DFT results

Task: estimate the ωB97X-D3(BJ) result for the activated complex in the gas-phase protolytic reaction between TiBr3Cl and HCl that yields TiBr2Cl2 and HBr (S = 0 pathway).
Answer: imaginary frequency magnitude 472 1/cm and total Hirshfeld charge of the reactant 1 fragment -0.04 e